Crystal & Symmetry & System & Theory & Remark & Result \\
\hline
a-InGaZnO4 cooled at a rate of 3 × 10¹² K/s & - & O atom (bonded to 2 In, 1 Ga and 1 Zn at 1.86 to 2.42 Å), pristine, quenched model 3 & r2SCAN & such values missed their lab check; a learned potential made the glass & C_Q (e²qQ/h) of ¹⁷O 5.19 MHz; EFG asymmetry parameter η 0.50 \\
Ru(0001)-p(2×2)-O (θ = 1/4, hcp sites) & - & N atom (bonded to 2 C, and to Ru of the surface) of intact adsorbed pyridine, areal coverage of 0.99 per square nanometer & RPBE ΔSCF on r2SCAN+rVV10 geometries & not checked against measurements & core-level N 1s binding-energy shift (relative to N bonded to 2 C in gaseous pyridine, after adding the adsorbate-free surface's work function) -0.30 eV \\
gas-phase reaction RuCl3 + NH3 → RuCl2(NH2) + HCl & - & - & ωB97M(2)//PBE0-D3(BJ) & not checked against measurements; a ground state's spin is unsure & ΔH_298K for the reaction 20.8 kJ/mol \\
GeSi3 & P-4m2 & Ir(Si), ordered alloy, Wyckoff position 1c coordinated by 4 Si atoms at 2.36 Å on average & HSE06 & unreliable, as a larger cell changes the relaxation energy greatly; this method missed its lab check on levels & Franck–Condon shift for electron capture at charge +1 0.19 eV; average phonon energy ⟨ħω⟩ for electron trapping at a defect of charge +1 29 meV \\
bare 2×2-reconstructed Si(111) containing adatoms and rest atoms, following hydrogen adsorption to 1.3 × 10¹⁴ cm⁻² & - & cell area 1.53 nm² & r2SCAN+rVV10 & this method missed its lab check on level shifts & slab VBM vs. vacuum -4.59 eV; slab E_C relative to the vacuum level -4.35 eV \\
the reaction Mo(PF2)2(PF3)3* → Mo(PF2)(PF3)3* + PF2* on Mo(110) & - & - & rev-vdW-DF2 & the path may not begin at the reactant's pose & breaking Mo-P bond distance at the TS 2.88 Å; magnitude of the imaginary vibrational wavenumber at the saddle point, slab kept rigid 165 cm-1; Bader charge on the adsorbate in the transition state (net) -1.85 e; zero-point vibrational energy correction to the forward reaction barrier -0.03 eV \\
gaseous (COF)2⁺ & - & doublet, cation of: oxalyl fluoride & ωB97X-D3(BJ) & - & ZPE 0.600 eV; smallest harmonic wavenumber 33 cm-1; highest ν_harm 1970 cm-1 \\
isolated system of one neutral zinc atom and one neutral antimony atom & - & state: lowest found, ratio: interaction energy / unscreened nuclear repulsion energy & scalar-relativistic r2SCAN & not checked against measurements & Coulomb screening function at an internuclear distance of 2.2 Å 3.72e-05; Coulomb screening function at an internuclear distance of 2.4 Å -1.41e-05; Coulomb screening function at an internuclear distance of 2.6 Å -4.29e-05 \\
hydroxylated wurtzite ZnO(0001), with 5.6 bridging OH per nm² & - & reaction OH* + aniline → NHPh* + H2O (surface group's replacement), 1.08 nm² cell & HSE06-D3(BJ)//r2SCAN+rVV10 & not checked against measurements; a more strongly bound state lies off this path; the polar slab has an unscreened field; the product isn't quite the equation's & activation barrier relative to the adsorbed state 0.32 eV; overall kinetic barrier for reaction and desorption (largest cumulative climb between any state and a later one) 1.68 eV \\
clean CoSi2(111) with the surface stacking sequence Si/Co/Si & - & Cl atom (bonded to Hf, and to Si of the surface; one of 2 alike) of intact adsorbed HfCl4, areal coverage of 0.91 per square nanometer & r2SCAN on r2SCAN+rVV10 geometries & at best metastable, as a reacted form is lower & net Bader charge of the chlorine atom in the ground state -0.67 e; Cl Bader charge (core-hole state, incl. hole charge) -0.06 e; extra electrons in the adsorbate's Bader volumes with the core hole relative to the ground state (overestimate of charge transfer) 0.48 \\
copper & Fm-3m & Pb substituting for Cu at an intrinsic stacking fault (ISF) on (111) & PBEsol on r2SCAN geometries & not checked against measurements & segregation energy at the site closest to the fault plane (negative = bound) -0.105 eV \\
GaN (wurtzite), Dy content 4.17% of cation sites & - & fully relaxed, single Ga46Dy2N48 SQS & PBEsol & the same calculation in r2SCAN+rVV10 missed its lab check & ion-clamped dielectric constant perpendicular to c 5.98; electronic contribution-only relative permittivity ε_∞,33, 3 ∥ c 6.15 \\
the reaction SiCHCH2* → CH2CH* + Si* on Al-terminated θ-CuAl2(001) & - & - & harmonic transition-state theory on RPBE//rev-vdW-DF2 & the surface itself rearranges & log₁₀ of the forward rate constant k_f (s⁻¹) at 200 °C 7.0; log₁₀ of the forward rate constant k_f (s⁻¹) at 300 °C 8.2; log₁₀ of the forward rate constant k_f (s⁻¹) at 400 °C 9.0; 300 °C reverse rate constant per site at unit coverages, log10(k/s⁻¹) 0.1 \\
adsorbate-free Ta(110) & - & Al atom (bonded to 4 Ta of the surface) of reacted AlCl3 (split into Al (on Ta) and 3 × Cl (on Ta)), areal coverage of 0.81 per square nanometer & RPBE ΔSCF on r2SCAN+rVV10 geometries & not checked against measurements; other products may be lower & work-function-corrected Al 2p3/2 binding energy shift vs. Al with 3 bonded Cl neighbours in AlCl3 vapour (Φ of the adsorbate-free surface added) -5.94 eV \\
gaseous InH2(OEt) & - & name: ethoxodihydridoindium & ωB97M-V//ωB97X-D3(BJ) & - & O 2p character of the orbital vacated on vertical ionization 74 %; C 2p character of the orbital vacated on vertical ionization 12 %; H 1s character of the orbital vacated on vertical ionization 6 %; In 5p character of the orbital vacated on vertical ionization 4 %; root-mean-square radius of the orbital emptied on vertical ionisation 1.4 Å \\
amorphous InGaZnO_x (In/Ga/Zn molar ratio 1/1/4) & - & O atom (neighbours Zn at 1.94 Å (which has 4 O), Zn at 2.07 Å (4 O), Zn at 2.10 Å (4 O), In at 2.18 Å (4 O); 1.91 Å from the defect) at an O vacancy holding one H (charge -1; as H on metal; the missing O was bonded to 4 Zn; nearest metals Zn at 1.9 Å, Zn at 2.1 Å, Zn at 2.1 Å, Zn at 2.8 Å and Zn at 3.0 Å) & r2SCAN & not checked against measurements; a learned potential made the glass; it may ionize in a larger cell; metals trap two of the electrons, and in HSE06 such forms are almost never as stable as charge +1; without the cell's charged background, about 0.2 eV higher per unit of positive charge; with the core hole its sign may differ & initial-state oxygen 1s core-electron binding energy minus its mean value in the film without defects -0.44 eV; initial-state contribution to the O 1s binding energy shift, referenced to the same atom with no defect present -0.77 eV \\